r2SCAN ΔSCF predicts that an O atom (of a hydroxyl; neighbours In at 2.19 Å (which has 5 O), In at 2.24 Å (6 O), In at 2.32 Å (3 O); H at 1.008 Å; 1.01 Å from the defect) at interstitial H (charge -1; as a hydroxyl; nearest metals In at 2.4 Å, In at 2.6 Å, In at 2.6 Å, In at 2.9 Å and In at 3.0 Å) in amorphous indium zinc oxide with an atomic In:Zn ratio of 5:1 (remark: a learned potential made the glass; it may ionize in a larger cell; metals trap two of the electrons, and in HSE06 such forms are almost never as stable as charge +1; includes a lasting rearrangement of the glass; without the cell's charged background, about 0.2 eV higher per unit of positive charge) has an EB(O 1s) − ⟨EB(O 1s, defect-free film)⟩ of 1.40 eV.

PBEsol ΔSCF on r2SCAN+rVV10 geometries predicts that a C atom (in C4H9S; bonded to 3 H and C) of reacted BuSH (split into C4H9S (on Rh) and H (on Rh)) on adsorbate-free Rh (111) facet (coverage 1.01 per nm²) (remark: not checked against measurements; other products may be lower) has a core-level C 1s binding-energy shift (relative to C bonded to 3 H and C in gaseous BuSH, after adding the adsorbate-free surface's work function) of -1.04 eV.

rev-vdW-DF2 on r2SCAN+rVV10 geometries predicts that one Li atom on free-standing pristine monolayer GaSe (remark: the same calculation in r2SCAN+rVV10 missed its lab check; may not be converged) has a depth of the deepest binding site below the free-atom energy (positive if bound) of 1.21 eV and a transition-state energy for penetration relative to the free atom of -0.09 eV.

rev-vdW-DF2 predicts that the band of the symmetric Si-H stretch of SiH2 bonded to two Si (one mode per cell) at the reacting site after the step Si2H6(g) → Si2H5* + H* (at an adatom and the nearest rest atom (bare Si and bare Si)) on clean Si(111)-2×2 with adatoms (1.5 nm² cell) (remark: the product may have lower forms) has a wave number (harmonic) of 2093 cm-1.

optB88-vdW//rev-vdW-DF2 predicts that the reaction Al(C2H5)3Br* + TaBr4* → Al(C2H5)2Br* + Ta(C2H5)Br4* on Al-terminated Al3Ta(110) (remark: the same calculation in rev-vdW-DF2 missed its lab check; the barrier may be too low, as DFT didn't follow the whole path) has a barrier height from the separately adsorbed reactants of 1.86 eV.

PBEsol on r2SCAN geometries predicts that 1/2[1-10](111) slip in cubic Te1 Zn1 [F-43m] (in the glide set) (remark: not checked against measurements) has an unstable stacking-fault energy, also relaxed sideways of 661 mJ/m².

r2SCAN+rVV10 gives MoOCl4(ads) on Si0.5Ge0.5(100)-(2×1)-H, with two H per dimer, one on each atom (coverage 0.82 per nm², intact) (remark: the gap nearly closes, so it's sensitive to the cell and method; one random arrangement of the alloy) a Bader net charge on the adsorbed molecule or its fragments of -0.48 e, an adsorption-induced change in vacuum level, ΔE_vac of 1.25 eV and an absolute net spin population of the adsorbate from Hirshfeld analysis of 0.48 μ_B.

CCSD(T)//ωB97X-D3(BJ) gives the gas-phase dissociative electron attachment e⁻ + TMDSO → CH3SiH(O)CH3 + SiHMe2⁻ (parent molecule: 1,1,3,3-tetramethyldisiloxane) (remark: not checked against measurements) a thermochemical reaction threshold ΔE(0 K) of 4.87 eV.